First-principles data

## CdIn2GeAs4 (I-42m, #121)
DFT (LDA) results
bulk elastic modulus: 62 GPa

## CsKRbLaI6 (R3, #146)
DFT-PBEsol results
bulk elastic modulus: 8 GPa

## NbOsAs (F-43m, #216)
hybrid DFT (HSE06) results
bulk elastic modulus: 224 GPa

## Ag2ZnSiS2TeSe (Cm, #8)
BEEF-vdW results
bulk elastic modulus: 44 GPa

## ZnCdHg2S4 (I-4, #82)
Stillinger-Weber (force field) results
bulk elastic modulus: 66 GPa

## Zn2CdC3N6 (C2/m)
DFT-PBEsol results
bulk elastic modulus: 113 GPa

## La4Se3S (Pm-3m, #221)
PET-OMAD-S (machine-learned potential) results
bulk elastic modulus: 74 GPa

## BaMg3La2 (P4/mmm, #123)
MACE-MPA-0 (machine-learned potential) results
bulk elastic modulus: 30 GPa

## Nb2TiMo3 (Cmm2)
DFT-PBEsol results
bulk elastic modulus: 207 GPa

## barium hexafluoropalladate (BaPdF6) (Fm-3m, #225)
hybrid DFT (HSE06) results
bulk elastic modulus: 42 GPa

## CdMg2SeTe2 (C222)
vdW-DF results
remark: doubtful: the cell is unstable against strain in DFT
bulk elastic modulus: 38 GPa

## Ge3SnO8 (C2/m)
PET-OMAD-S (machine-learned potential) results
bulk elastic modulus: 211 GPa

## NbMoN (P4/nmm, #129)
hybrid DFT (HSE06) results
bulk elastic modulus: 322 GPa

## Cr2MoFe (Fm-3m, #225)
DFT-PBEsol results
remark: not the ground state
bulk elastic modulus: 247 GPa

## V2STe3 (P-3m1, #164)
rVV10 results
bulk elastic modulus: 36 GPa

## Lu4C3 (I-43d, #220)
DFT-PBEsol results
bulk elastic modulus: 104 GPa